Calculated properties

| Compound | Case | Theory | Remark | Initial-state In 1s binding-energy shift (relative to its element's mean in the defect-free film) [eV] | Initial-state In 1s binding-energy shift (relative to the same atom without the defect) [eV] |
|---|---|---|---|---|---|
| low-density amorphous structure of InGaZnO$_{4}$ at 5.24 grams per cubic centimetre | In atom (bonded to 5 O; 3.30 Å from the defect) at interstitial H (charge -1; as a hydroxyl; nearest metals Zn at 2.5 Å, In at 2.7 Å, In at 2.7 Å, Zn at 3.1 Å and In at 3.3 Å) | r2SCAN | not checked against measurements; a learned potential made the glass; it may ionize in a larger cell; metals trap two of the electrons, and in HSE06 such forms are almost never as stable as charge +1; includes a lasting rearrangement of the glass; without the cell's charged background, about 0.2 eV higher per unit of positive charge; with the core hole its sign may differ | 0.08 | -0.12 |